Relaxed structures from a DFT study of N on Si's site near the interface of SiO2 on the polar faces of 4H-SiC

They can include metastable forms and reference structures, such as a clean host or a free molecule. Learned potentials proposed many of the starting structures, and made any amorphous part.

A periodic cell (C91H8NO63Si119, charge +1), relaxed in r2SCAN:
282
Lattice="11.0972 0 0 -0.4268 11.089 0 -0.8096 0.6209 25.9901" pbc="T T T"
O 9.687 5.711 0.365
C 4.195 4.693 0.495
C 6.188 7.055 0.454
C 4.966 1.679 0.626
C 3.202 7.641 0.578
C 8.129 8.942 0.642
C 10.828 0.056 0.749
C 7.983 1.057 0.732
C 1.942 2.368 0.748
C 7.135 3.953 0.706
C 1.129 5.25 0.746
C 0.16 8.236 0.741
C 2.319 10.56 0.729
C 10.078 3.022 0.816
C 5.29 9.878 0.754
N 7.495 7.595 0.979
Si 3.69 2.942 1.223
Si 2.879 5.856 1.162
Si 6.635 2.224 1.323
Si 8.816 4.324 1.345
Si 5.947 5.278 1.289
Si -0.093 6.519 1.343
Si 4.876 8.149 1.273
Si 1.91 8.814 1.304
Si 7.005 10.36 1.256
Si 4.034 11.088 1.343
Si 1.47 0.645 1.366
Si 0.683 3.543 1.408
Si 9.933 9.417 1.359
Si 9.659 1.337 1.505
C 7.742 6.82 2.008
C 3.664 2.91 3.147
C 2.814 5.849 3.107
C 1.5 0.666 3.24
C 6.636 2.175 3.206
C 8.805 4.371 3.214
C 5.789 5.135 3.191
C -0.204 6.544 3.192
C 4.945 8.075 3.164
C 1.939 8.799 3.189
C 10.031 9.503 3.233
C 7.066 10.323 3.167
C 4.063 11.05 3.217
C 9.642 1.376 3.328
C 0.674 3.598 3.267
C 7.977 7.315 3.342
Si 6.202 0.447 3.841
Si 3.218 1.188 3.844
Si 5.349 3.407 3.826
Si 2.395 4.13 3.819
Si 4.507 6.35 3.814
Si 1.544 7.063 3.806
Si 6.64 8.596 3.833
Si 3.652 9.31 3.833
Si 0.25 1.887 3.922
Si 8.345 2.632 3.867
Si 10.498 4.828 3.882
Si 7.494 5.57 3.882
Si 9.671 7.804 3.907
Si 0.656 10.025 3.856
Si 8.76 10.743 3.892
C 6.205 0.42 5.732
C 3.216 1.175 5.743
C 8.336 2.634 5.747
C 5.348 3.383 5.727
C 2.382 4.127 5.723
C 4.496 6.347 5.714
C 1.521 7.066 5.707
C 6.63 8.563 5.723
C 3.644 9.301 5.728
C 0.655 10.027 5.749
C 0.236 1.894 5.787
C 10.48 4.849 5.753
C 7.482 5.573 5.762
C 9.637 7.801 5.77
C 8.759 10.748 5.766
Si 1.516 0.666 6.397
Si 9.613 1.393 6.38
Si 6.62 2.142 6.367
Si 3.649 2.893 6.381
Si 0.678 3.627 6.378
Si 8.766 4.354 6.381
Si 5.765 5.107 6.365
Si 2.8 5.845 6.369
Si -0.175 6.571 6.375
Si 7.904 7.316 6.361
Si 4.92 8.067 6.364
Si 1.94 8.795 6.368
Si 10.049 9.531 6.399
Si 7.049 10.279 6.391
Si 4.07 11.027 6.376
C 9.605 1.392 8.249
C 6.612 2.129 8.248
C 8.765 4.354 8.249
C 5.753 5.112 8.242
C -0.18 6.579 8.242
C 7.893 7.333 8.232
C 1.508 0.669 8.281
C 3.643 2.887 8.276
C 0.674 3.628 8.252
C 2.788 5.845 8.266
C 4.916 8.067 8.256
C 1.936 8.795 8.259
C 10.041 9.536 8.276
C 7.042 10.282 8.277
C 4.063 11.021 8.271
Si 7.02 3.859 8.839
Si 9.192 6.114 8.83
Si 7.901 0.92 8.915
Si 4.911 1.653 8.935
Si 1.939 2.4 8.922
Si 10.069 3.105 8.854
Si 4.06 4.61 8.918
Si 1.083 5.346 8.912
Si 6.192 6.833 8.889
Si 3.217 7.567 8.912
Si 0.228 8.301 8.899
Si 8.324 9.048 8.904
Si 5.336 9.786 8.92
Si 2.36 10.522 8.909
Si -0.636 11.267 8.907
C 10.073 3.096 10.712
C 7.005 3.85 10.688
C 9.184 6.121 10.676
C 7.898 0.925 10.823
C 1.929 2.41 10.826
C 4.058 4.611 10.824
C 1.073 5.344 10.818
C 6.187 6.832 10.785
C 3.214 7.569 10.817
C 0.215 8.297 10.787
C 8.315 9.048 10.796
C 5.33 9.786 10.823
C 2.348 10.525 10.796
C -0.647 11.276 10.796
C 4.901 1.652 10.863
Si 8.753 4.356 11.11
Si 1.493 0.676 11.412
Si 5.791 5.095 11.397
Si -0.237 6.563 11.403
Si 7.902 7.302 11.396
Si 1.917 8.801 11.421
Si 10.033 9.545 11.4
Si 7.038 10.283 11.447
Si 9.607 1.427 11.457
Si 6.625 2.166 11.456
Si 3.62 2.901 11.505
Si 0.625 3.622 11.461
Si 2.784 5.845 11.46
Si 4.92 8.063 11.469
Si 4.04 11 11.482
C 8.753 4.342 12.833
C 1.489 0.679 13.269
C 5.829 5.084 13.278
C -0.271 6.537 13.304
C 7.914 7.275 13.292
C 1.891 8.799 13.293
C 10.028 9.56 13.268
C 7.031 10.285 13.338
C 9.597 1.454 13.431
C 6.633 2.18 13.389
C 0.579 3.627 13.411
C 2.796 5.86 13.365
C 4.931 8.057 13.413
C 4.029 10.983 13.404
C 3.595 2.92 13.47
Si 7.65 5.441 13.81
Si 8.369 2.881 13.891
Si 10.21 4.795 13.861
Si 4.565 6.301 13.934
Si 1.434 7.076 13.902
Si 9.609 7.818 13.859
Si 0.629 10.046 13.89
Si 8.742 10.781 13.938
Si 6.175 0.434 13.975
Si 3.171 1.147 13.977
Si 0.236 1.876 13.997
Si 5.36 3.416 13.973
Si 6.673 8.53 13.974
Si 3.565 9.219 14.04
Si 2.257 4.197 14.051
C 8.735 4.409 15.159
H 1.271 7.154 15.348
O 9.549 7.954 15.491
O 0.669 10.21 15.537
O 6.028 0.459 15.59
O 2.951 1.022 15.61
O 5.513 3.628 15.607
O 4.787 6.164 15.565
O 6.997 8.572 15.609
O 8.746 10.527 15.571
O 0.425 1.661 15.659
O 1.987 4.481 15.666
O 3.319 8.947 15.657
Si 8.497 9.017 16.142
Si 1.518 0.543 16.232
H 8.716 4.451 16.245
Si 5.174 4.913 16.535
H 10.364 1.758 17.094
Si 2.384 5.131 17.107
O 2.435 6.747 17.101
Si 3.051 8.25 17.115
Si 6.17 0.787 17.152
O 7.397 1.827 17.315
O 3.864 4.56 17.42
O 6.256 5.291 17.67
O 8.758 8.967 17.713
O 4.832 1.501 17.756
O 4.505 8.203 17.804
O 1.17 11.496 17.84
O 9.967 1.537 17.949
O 6.032 10.444 17.874
O 2.038 9.095 18.061
O 1.471 4.598 18.336
Si 8.563 2.171 18.379
O 8.7 3.787 18.552
Si 5.551 9.093 18.636
O 8.933 6.488 18.716
Si 8.364 7.993 18.936
Si 1.43 10.31 18.944
O 6.753 8.084 19.023
Si 4.515 2.256 19.163
Si 5.854 5.063 19.264
O 2.962 2.67 19.363
O 5.47 3.506 19.442
Si 8.67 5.092 19.511
Si 1.817 3.755 19.689
H 4.796 5.957 19.727
O 0.047 9.979 19.716
O 8.104 1.452 19.76
O 4.845 9.572 19.999
O 2.472 10.672 20.15
O 0.469 3.015 20.214
O 7.193 5.266 20.155
O 4.933 1.18 20.289
O 8.992 8.584 20.292
Si 4.016 10.781 20.649
O 9.746 4.878 20.699
Si 10.027 9.685 20.845
O 2.272 4.759 20.919
Si 8.605 1.164 21.257
Si -0.583 3.589 21.319
O 9.199 10.996 21.305
O 9.439 2.473 21.741
O 0.711 6.638 21.966
O 7.292 0.917 22.194
O -0.407 9.027 22.18
O 4.423 10.697 22.218
Si 1.502 5.247 22.268
O 0.323 4.143 22.574
Si -0.001 7.689 22.953
Si 5.559 11.519 23.032
O 2.466 5.531 23.546
O 9.751 7.043 23.712
O 5.232 1.574 23.86
O 1.082 7.988 24.117
O 3.9 8.197 24.086
O 4.106 3.726 24.186
O 5.074 6.013 24.183
O 6.784 8.181 24.165
O 6.083 10.569 24.227
O 9.796 2.087 24.324
O 8.746 4.576 24.281
O 2.4 10.154 24.305
O 8.665 10.429 24.333
O -0.011 11.25 24.32
O 2.617 1.617 24.365
Si 3.686 5.206 24.577
Si 5.315 7.558 24.595
Si 4.075 2.239 24.736
Si 2.453 8.595 24.712
Si 7.287 9.658 24.745
Si 9.606 5.86 24.794
Si 1.497 11.344 24.877
Si 9.626 11.656 24.872
Si 8.815 3.129 25.09
O 7.48 2.133 25.326
O 0.035 5.588 25.311
H 1.031 3.021 25.645
H 6.306 4.536 25.603
H -0.643 8.872 25.636
H 4.464 10.515 25.652

A periodic cell (C91H8NO63Si119, charge +1), relaxed in r2SCAN:
282
Lattice="11.0972 0 0 -0.4268 11.089 0 -0.8096 0.6209 25.9901" pbc="T T T"
C 4.074 4.669 0.509
C 4.921 1.633 0.644
C 3.205 7.616 0.638
C 7.964 1.004 0.72
C 1.873 2.392 0.748
C 0.911 5.32 0.735
C 2.312 10.561 0.749
C 10.818 0.097 0.769
C 9.987 3.079 0.787
C 7.025 3.865 0.774
C 6.364 6.907 0.762
C 0.205 8.294 0.795
C 8.234 8.812 0.762
C 5.294 9.816 0.779
C 9.088 6.165 0.873
Si 3.626 2.904 1.238
Si 2.739 5.862 1.177
Si 6.587 2.144 1.345
Si 5.777 5.132 1.31
Si 4.918 8.093 1.346
Si 1.919 8.822 1.347
Si 7.019 10.274 1.278
Si 1.45 0.657 1.378
Si 0.588 3.583 1.384
Si 8.693 4.326 1.417
N 7.844 7.333 1.354
Si 9.98 9.46 1.387
Si 4.023 11.045 1.361
Si 9.619 1.368 1.496
Si -0.246 6.632 1.466
C 7.866 7.322 3.02
C 2.744 5.841 3.122
C 6.592 2.145 3.227
C 3.615 2.898 3.158
C 5.723 5.105 3.187
C 4.875 8.069 3.21
C 1.906 8.805 3.228
C 7.033 10.312 3.177
C 4.03 11.034 3.235
C 1.465 0.669 3.253
C 9.597 1.388 3.324
C 0.614 3.608 3.256
C 8.732 4.348 3.264
C -0.218 6.574 3.294
C 10.004 9.522 3.251
Si 5.305 3.377 3.841
Si 2.337 4.123 3.824
Si 7.432 5.591 3.801
Si 4.442 6.337 3.821
Si 9.582 7.807 3.84
Si 6.586 8.574 3.786
Si 6.164 0.427 3.859
Si 3.181 1.178 3.857
Si 0.207 1.894 3.921
Si 8.292 2.623 3.895
Si 10.445 4.84 3.893
Si 1.502 7.074 3.858
Si 3.604 9.309 3.866
Si 0.624 10.028 3.881
Si 8.726 10.751 3.893
C 6.169 0.413 5.745
C 5.313 3.379 5.735
C 2.341 4.123 5.729
C 7.444 5.615 5.699
C 4.449 6.34 5.716
C 1.491 7.074 5.744
C 9.564 7.802 5.728
C 6.602 8.553 5.691
C 3.183 1.171 5.755
C 0.199 1.896 5.789
C 8.293 2.631 5.766
C 10.443 4.847 5.761
C 3.608 9.302 5.753
C 0.62 10.027 5.768
C 8.723 10.756 5.766
Si 5.729 5.113 6.347
Si 1.48 0.667 6.407
Si 9.577 1.396 6.388
Si 6.584 2.135 6.38
Si 3.611 2.891 6.389
Si 0.639 3.626 6.384
Si 8.725 4.365 6.361
Si 2.759 5.842 6.384
Si -0.223 6.578 6.361
Si 7.862 7.327 6.354
Si 4.887 8.063 6.359
Si 1.907 8.797 6.393
Si 10.005 9.53 6.388
Si 7.017 10.273 6.384
Si 4.036 11.024 6.393
C 8.726 4.362 8.235
C 5.73 5.113 8.229
C -0.217 6.586 8.235
C 7.861 7.333 8.225
C 1.478 0.671 8.29
C 9.575 1.391 8.254
C 6.579 2.126 8.257
C 3.613 2.886 8.282
C 0.642 3.63 8.256
C 2.759 5.843 8.276
C 4.89 8.065 8.252
C 1.907 8.798 8.277
C 10.009 9.532 8.27
C 7.013 10.275 8.273
C 4.034 11.021 8.284
Si 6.991 3.859 8.838
Si 9.16 6.116 8.826
Si 7.872 0.916 8.916
Si 4.881 1.652 8.944
Si 1.908 2.402 8.93
Si 10.036 3.108 8.851
Si 4.035 4.609 8.918
Si 1.05 5.349 8.912
Si 6.164 6.832 8.888
Si 3.19 7.567 8.917
Si 0.197 8.302 8.903
Si 8.295 9.045 8.903
Si 5.309 9.784 8.923
Si 2.331 10.524 8.922
Si -0.665 11.265 8.91
C 10.048 3.097 10.711
C 6.984 3.849 10.687
C 9.16 6.12 10.674
C 7.876 0.921 10.825
C 1.906 2.41 10.832
C 4.038 4.611 10.823
C 1.05 5.345 10.819
C 6.166 6.83 10.783
C 3.193 7.569 10.821
C 0.193 8.296 10.791
C 8.295 9.046 10.797
C 5.309 9.784 10.826
C 2.326 10.525 10.807
C -0.669 11.274 10.799
C 4.879 1.651 10.87
Si 8.73 4.356 11.111
Si 1.471 0.676 11.419
Si 5.771 5.093 11.397
Si -0.259 6.563 11.405
Si 7.881 7.3 11.396
Si 1.896 8.8 11.428
Si 10.013 9.543 11.406
Si 7.019 10.279 11.45
Si 9.585 1.426 11.46
Si 6.605 2.164 11.458
Si 3.6 2.902 11.508
Si 0.601 3.623 11.464
Si 2.764 5.845 11.461
Si 4.902 8.06 11.472
Si 4.021 10.998 11.489
C 8.738 4.34 12.835
C 1.475 0.677 13.275
C 5.814 5.08 13.277
C -0.286 6.534 13.306
C 7.9 7.272 13.292
C 1.878 8.796 13.303
C 10.016 9.559 13.274
C 7.019 10.28 13.339
C 9.583 1.452 13.438
C 6.619 2.176 13.389
C 0.564 3.626 13.418
C 2.782 5.858 13.367
C 4.919 8.054 13.415
C 4.019 10.98 13.411
C 3.582 2.921 13.469
Si 7.635 5.439 13.811
Si 8.354 2.88 13.893
Si 10.194 4.794 13.864
Si 4.553 6.297 13.936
Si 1.42 7.072 13.909
Si 9.595 7.816 13.86
Si 0.618 10.045 13.9
Si 8.728 10.778 13.944
Si 6.167 0.43 13.98
Si 3.162 1.147 13.974
Si 0.224 1.873 14.008
Si 5.347 3.412 13.973
Si 6.662 8.527 13.978
Si 3.556 9.214 14.047
Si 2.245 4.195 14.055
C 8.717 4.407 15.161
H 1.26 7.144 15.356
O 9.539 7.948 15.491
O 0.674 10.213 15.547
O 6.051 0.449 15.597
O 2.958 1.031 15.606
O 5.511 3.619 15.605
O 4.79 6.158 15.566
O 6.99 8.565 15.611
O 8.735 10.521 15.577
O 0.426 1.658 15.67
O 1.992 4.479 15.673
O 3.331 8.936 15.665
Si 8.489 9.009 16.148
Si 1.533 0.547 16.238
H 8.697 4.447 16.247
Si 5.185 4.907 16.535
H 10.383 1.728 17.131
Si 2.399 5.127 17.114
O 2.446 6.744 17.112
Si 3.083 8.241 17.128
Si 6.212 0.746 17.164
O 7.431 1.791 17.345
O 3.879 4.558 17.424
O 6.276 5.275 17.665
O 8.765 8.956 17.715
O 4.872 1.433 17.788
O 4.544 8.177 17.807
O 1.23 11.506 17.841
O 6.088 10.399 17.868
O 9.995 1.504 17.989
O 2.093 9.103 18.08
O 1.501 4.575 18.345
Si 8.591 2.146 18.413
O 8.729 3.766 18.552
Si 5.589 9.064 18.647
O 8.962 6.477 18.723
Si 8.403 7.986 18.952
Si 1.491 10.327 18.953
O 6.79 8.063 19.059
Si 4.556 2.211 19.18
O 2.994 2.605 19.327
Si 5.881 5.036 19.261
O 5.494 3.479 19.429
Si 8.7 5.076 19.508
Si 1.875 3.706 19.675
H 4.826 5.929 19.731
O 0.078 10.027 19.674
O 8.136 1.448 19.809
O 4.879 9.561 19.999
O 0.518 3 20.221
O 7.222 5.237 20.15
O 2.522 10.661 20.184
O 4.971 1.171 20.344
O 9.064 8.588 20.289
O 9.786 4.869 20.685
Si 4.073 10.76 20.692
Si -0.998 9.7 20.829
O 2.405 4.671 20.903
Si 8.661 1.159 21.301
Si -0.528 3.597 21.318
O 9.253 10.985 21.337
O 9.509 2.47 21.759
O 0.977 6.684 21.809
O -0.229 9.05 22.108
Si 1.621 5.245 22.203
O 7.364 0.902 22.267
O 4.533 10.639 22.252
O 0.393 4.205 22.537
Si 0.162 7.661 22.802
Si 5.631 11.487 23.105
O 9.88 6.902 23.285
O 2.534 5.523 23.523
O 5.226 1.534 23.874
O 8.75 4.523 24.145
O 1.154 7.911 24.075
O 4.115 3.7 24.233
O 6.72 8.205 24.195
O 9.754 2.059 24.341
O 2.39 10.108 24.337
O -0.018 11.247 24.34
O 2.615 1.581 24.361
O 5.102 5.983 24.361
O 3.989 8.184 24.361
O 8.695 10.36 24.427
O 6.164 10.61 24.362
Si 9.491 5.947 24.516
Si 3.682 5.179 24.612
Si 4.069 2.198 24.75
Si 5.397 7.503 24.83
Si 2.461 8.556 24.78
Si 7.314 9.594 24.846
Si 1.493 11.315 24.892
Si 9.619 11.644 24.901
Si 8.769 3.147 25.05
O 7.432 2.139 25.326
O -0.185 5.734 25.305
O 8.431 6.818 25.465
H 0.987 3.021 25.642
H 6.254 4.487 25.671
H -0.634 8.861 25.691
H 4.457 10.44 25.678

A periodic cell (C91H8NO63Si119, charge +3), relaxed in r2SCAN:
282
Lattice="11.0972 0 0 -0.4268 11.089 0 -0.8096 0.6209 25.9901" pbc="T T T"
C 4.077 4.672 0.501
C 4.92 1.637 0.637
C 3.206 7.62 0.628
C 7.965 1.008 0.707
C 1.875 2.394 0.74
C 0.916 5.32 0.72
C 2.312 10.564 0.739
C 10.818 0.097 0.761
C 9.988 3.076 0.777
C 7.026 3.868 0.765
C 6.366 6.916 0.757
C 0.205 8.297 0.786
C 8.23 8.812 0.759
C 5.292 9.821 0.771
C 9.109 6.149 0.851
Si 3.626 2.91 1.223
Si 2.742 5.866 1.159
Si 6.584 2.149 1.33
Si 5.778 5.139 1.294
Si 4.916 8.098 1.331
Si 1.919 8.826 1.331
Si 7.018 10.28 1.26
Si 4.02 11.051 1.346
Si 1.449 0.659 1.363
Si 0.587 3.585 1.369
Si 8.696 4.323 1.4
N 7.832 7.349 1.351
Si 9.977 9.462 1.373
Si 9.621 1.369 1.483
Si -0.24 6.634 1.45
C 7.863 7.328 3.007
C 2.744 5.844 3.114
C 1.465 0.672 3.245
C 6.593 2.148 3.218
C 3.615 2.901 3.151
C 0.615 3.611 3.248
C 5.723 5.108 3.179
C 4.874 8.073 3.202
C 1.906 8.808 3.22
C 10.004 9.526 3.244
C 7.033 10.316 3.168
C 4.03 11.038 3.227
C 9.598 1.391 3.318
C 8.733 4.352 3.254
C -0.218 6.576 3.284
Si 6.162 0.432 3.845
Si 3.18 1.183 3.844
Si 5.304 3.383 3.827
Si 2.335 4.128 3.81
Si 7.431 5.597 3.784
Si 4.441 6.342 3.806
Si 1.501 7.08 3.844
Si 9.579 7.812 3.823
Si 6.584 8.58 3.772
Si 0.206 1.898 3.908
Si 8.291 2.628 3.881
Si 10.444 4.844 3.878
Si 3.602 9.314 3.852
Si 0.623 10.032 3.867
Si 8.724 10.756 3.88
C 6.17 0.414 5.738
C 3.184 1.173 5.748
C 5.314 3.381 5.727
C 2.342 4.126 5.724
C 7.445 5.618 5.69
C 4.45 6.343 5.708
C 1.493 7.076 5.737
C 9.566 7.804 5.719
C 6.603 8.555 5.684
C 3.61 9.304 5.746
C 0.2 1.898 5.784
C 8.294 2.634 5.759
C 10.444 4.849 5.754
C 0.622 10.029 5.761
C 8.724 10.758 5.76
Si 8.727 4.367 6.346
Si 5.732 5.114 6.333
Si -0.22 6.579 6.347
Si 7.865 7.329 6.34
Si 4.89 8.064 6.346
Si 1.483 0.668 6.395
Si 9.58 1.398 6.377
Si 6.586 2.135 6.368
Si 3.614 2.891 6.377
Si 0.64 3.627 6.373
Si 2.762 5.843 6.372
Si 1.911 8.799 6.381
Si 10.009 9.531 6.375
Si 7.019 10.274 6.372
Si 4.039 11.025 6.381
C 8.726 4.365 8.23
C 5.73 5.116 8.222
C -0.215 6.589 8.229
C 7.861 7.336 8.218
C 4.891 8.068 8.246
C 1.48 0.673 8.285
C 9.575 1.393 8.252
C 6.58 2.127 8.252
C 3.613 2.889 8.278
C 0.643 3.632 8.255
C 2.761 5.846 8.27
C 1.909 8.801 8.271
C 10.01 9.535 8.264
C 7.013 10.278 8.268
C 4.035 11.024 8.279
Si 10.038 3.109 8.849
Si 6.993 3.857 8.829
Si 9.165 6.117 8.818
Si 7.875 0.914 8.913
Si 4.885 1.65 8.94
Si 1.913 2.401 8.927
Si 4.038 4.609 8.912
Si 1.056 5.35 8.907
Si 6.168 6.832 8.879
Si 3.195 7.567 8.912
Si 0.202 8.302 8.896
Si 8.3 9.045 8.896
Si 5.312 9.783 8.917
Si 2.336 10.523 8.916
Si -0.66 11.265 8.905
C 10.052 3.096 10.717
C 6.982 3.851 10.681
C 9.161 6.125 10.667
C 7.878 0.924 10.822
C 1.907 2.415 10.83
C 4.039 4.614 10.819
C 1.052 5.348 10.817
C 6.166 6.834 10.776
C 3.195 7.572 10.818
C 0.193 8.299 10.786
C 8.295 9.048 10.791
C 5.31 9.787 10.821
C 2.328 10.528 10.803
C -0.669 11.278 10.796
C 4.879 1.653 10.867
Si 8.717 4.372 11.108
Si 1.468 0.684 11.424
Si 5.765 5.102 11.398
Si -0.263 6.569 11.41
Si 7.875 7.309 11.397
Si 1.892 8.807 11.433
Si 10.008 9.55 11.41
Si 9.581 1.431 11.473
Si 6.602 2.17 11.464
Si 3.598 2.91 11.517
Si 0.6 3.632 11.476
Si 2.761 5.852 11.468
Si 4.898 8.068 11.477
Si 7.015 10.286 11.455
Si 4.019 11.004 11.496
C 8.756 4.324 12.832
C 1.481 0.677 13.274
C 5.826 5.076 13.271
C -0.281 6.532 13.306
C 7.908 7.265 13.286
C 1.882 8.795 13.302
C 10.021 9.556 13.273
C 7.024 10.277 13.338
C 9.589 1.447 13.441
C 6.625 2.175 13.39
C 0.572 3.625 13.417
C 2.79 5.858 13.368
C 4.926 8.052 13.411
C 4.023 10.977 13.41
C 3.588 2.922 13.471
Si 7.636 5.441 13.821
Si 8.353 2.881 13.909
Si 10.196 4.798 13.877
Si 4.557 6.3 13.949
Si 1.42 7.077 13.923
Si 9.596 7.819 13.873
Si 0.618 10.05 13.914
Si 6.167 0.431 13.998
Si 3.164 1.151 13.989
Si 0.228 1.876 14.027
Si 5.35 3.416 13.99
Si 6.663 8.529 13.99
Si 8.728 10.777 13.961
Si 2.245 4.202 14.076
Si 3.555 9.216 14.065
C 8.712 4.416 15.161
H 1.257 7.147 15.368
O 9.539 7.947 15.495
O 6.053 0.448 15.603
O 2.96 1.027 15.611
O 5.526 3.63 15.609
O 4.808 6.158 15.565
O 6.996 8.559 15.61
O 0.673 10.22 15.55
O 8.737 10.515 15.582
O 0.439 1.665 15.673
O 1.977 4.49 15.677
O 3.328 8.93 15.667
H 8.687 4.459 16.248
Si 8.49 9.006 16.17
Si 1.536 0.548 16.261
Si 5.19 4.912 16.554
Si 2.392 5.13 17.131
O 2.444 6.746 17.103
Si 3.085 8.241 17.147
Si 6.221 0.742 17.182
H 10.416 1.786 17.185
O 7.444 1.785 17.336
O 3.873 4.554 17.411
O 6.277 5.283 17.676
O 8.767 8.952 17.728
O 4.879 1.429 17.79
O 4.552 8.173 17.801
O 6.097 10.387 17.863
O 1.232 11.509 17.853
O 9.998 1.5 18.006
O 2.094 9.112 18.08
Si 8.592 2.148 18.423
O 1.496 4.571 18.35
O 8.731 3.77 18.535
O 8.964 6.476 18.72
Si 5.592 9.058 18.656
Si 8.403 7.979 18.971
Si 1.488 10.326 18.972
O 6.791 8.057 19.064
Si 4.559 2.207 19.186
O 2.998 2.605 19.316
Si 5.891 5.034 19.28
O 5.501 3.476 19.42
Si 8.711 5.073 19.507
Si 1.877 3.698 19.683
H 4.831 5.924 19.745
O 0.07 10.022 19.669
O 8.124 1.453 19.812
O 4.868 9.559 19.995
O 0.526 2.987 20.228
O 7.236 5.229 20.158
O 2.517 10.66 20.197
O 4.97 1.166 20.347
O 9.062 8.585 20.303
O 9.803 4.865 20.674
Si 4.07 10.757 20.7
Si -1.001 9.703 20.834
O 2.411 4.668 20.902
Si 8.659 1.163 21.302
Si -0.522 3.593 21.319
O 9.251 10.99 21.335
O 9.507 2.475 21.759
O 0.986 6.689 21.799
O -0.222 9.06 22.11
Si 1.624 5.249 22.197
O 7.367 0.902 22.273
O 4.537 10.633 22.256
O 0.396 4.21 22.537
Si 0.169 7.666 22.789
Si 5.633 11.484 23.103
O 9.888 6.902 23.271
O 2.536 5.531 23.519
O 5.228 1.529 23.877
O 8.752 4.522 24.135
O 1.155 7.913 24.071
O 4.122 3.703 24.228
O 6.731 8.2 24.19
O 9.755 2.056 24.334
O 2.399 10.113 24.331
O -0.016 11.243 24.333
O 2.611 1.59 24.355
O 5.11 5.983 24.363
O 3.994 8.188 24.356
O 8.7 10.353 24.425
O 6.165 10.608 24.366
Si 9.5 5.943 24.493
Si 3.687 5.182 24.596
Si 4.068 2.201 24.735
Si 5.402 7.507 24.817
Si 2.464 8.558 24.763
Si 7.317 9.592 24.836
Si 1.495 11.318 24.875
Si 9.621 11.64 24.886
Si 8.771 3.146 25.034
O 7.432 2.139 25.32
O -0.18 5.731 25.298
O 8.445 6.815 25.456
H 0.989 3.023 25.633
H 6.253 4.49 25.661
H -0.634 8.863 25.682
H 4.456 10.444 25.67
